DFT results

crystal & symmetry & theory & mean Bader charge (Sc) [e] & mean Bader charge (In) [e] & mean Bader charge (Al) [e] \\
\hline
orthorhombic Sc2InAl & Cmmm, #65 & r²SCAN & 1.25 & -1.38 & -1.13 \\